Computed values

Formula & Theory & Remark & Energy of substitutional Zn above the most favourable Zn configuration there [eV] & Energy of substitutional Zn paired with an Cu-site vacancy, relative to the lowest-energy Zn state there [eV] \\
\hline
Zn migration in bulk Cu & GGA-PBEsol & the same calculation in r2SCAN missed its lab check & 0.00 & 1.18 \\